monoclinic yttrium molybdenum oxide Y5Mo2O12 (C2/m)
functional: r²SCAN
shear modulus μ: 78 GPa
Young's modulus of elasticity: 203 GPa